We ran PBEsol on rescaled r2SCAN geometries on Br_i diffusion in cubic trimolybdenum silicide in Pm-3n (remark: not checked against measurements; the small cell strains the interstitial, raising its energy; the small cell strains the saddle, raising its energy) and found that its migration barrier for diffusion in three dimensions (without zero-point energy) is 0.11 eV and its migration barrier for diffusion in three dimensions (with zero-point energy from r2SCAN) is 0.10 eV.